DFT results

Task: estimate the ωB97X-V result for the transition state of the gas-phase protolysis RuOF4 + HCOOH → RuO(HCOO)F3 + HF (singlet path).
Answer: Ru···F separation in the bond undergoing cleavage 2.76 Å, Mayer bond order for the Ru-F bond being cleaved 0.17, H···O separation in the bond undergoing cleavage 1.61 Å, Mayer bond order for the H-O bond being cleaved 0.12, bond-forming Ru···O distance 1.94 Å and Mayer bond order between the bond-forming Ru and O atoms 0.77

Q: What does ωB97X-D3(BJ) give for the product adduct in the gas-phase ligand-exchange reaction of RuF5 with BCl3 to give RuClF4 and BCl2F (2S + 1 = 4)?
A: The Ru–F separation for the bond that undergoes scission in the reaction is 2.24 Å, the Mayer bond order of the reaction's scissile Ru–F bond is 0.20, the B–Cl separation for the bond that undergoes scission in the reaction is 3.08 Å, the Mayer bond order of the reaction's scissile B–Cl bond is 0.05, the Ru-Cl internuclear distance for the bond formed in going from reactants to products is 2.23 Å and the Mayer bond order (MBO) of the Ru–Cl bond created during the reaction is 1.08.

Task: estimate the ωB97X-D3(BJ) result for the gas-phase insertion RuF5 + SiCl2 → Ru(SiCl2F)F4.
Answer: distance between the Ru and F atoms of the reacting bond in the first reactant 1.83 Å, Mayer bond order of the first reactant's reacting ruthenium–fluorine bond 0.89 and q(Ru) (Hirshfeld, reactant 1) 1.02 e